Q: What does r2SCAN+rVV10 give for a Si dangling bond (backed by three Si, a centre of the Pb family) near the interface of SiO2 on Si0.75Ge0.25(110) pseudomorphic to Si (0.9 Å into the Si0.75Ge0.25 from interface 1, total charge 0, reaction: Si• + H2S → Si-SH + H) (remark: one path at one site in one model; the bonds that change differ from those named; the released atom ends up bonded, not free; the products have a lower arrangement; not checked against measurements)?
A: The FS energy referenced to the separated reactants, neutral dangling bond and gas-phase H2S is 0.08 eV.

Q: What does r²SCAN give for an As dangling bond (backed by one As, one Ga and one In) near the interface of Al2O3 on As-terminated In0.5Ga0.5As(001) (1.4 Å into the In0.5Ga0.5As from interface 2, the lower As-terminated (001) face of In0.5Ga0.5As against Al2O3, total charge 0, reaction: among the atoms of As• + H2S, a step that forms As-S) (remark: one path at one site in one model; not checked against measurements)?
A: The FS energy referenced to the separated reactants, neutral dangling bond and gas-phase H2S is -0.50 eV.